First-principles data

## SiGe<sub>4</sub>C in No. 156, [1-100] axis strained by +2.25%, remaining dimensions unchanged
LDA results
minimum optical phonon frequency ω<sub>min</sub> at the Γ point (imaginary modes negative): 68.55 cm^-1

## lead cadmium selenide (PbCdSe<sub>2</sub>) in No. 166
PBEsol results
B<sub>0</sub>: 62 GPa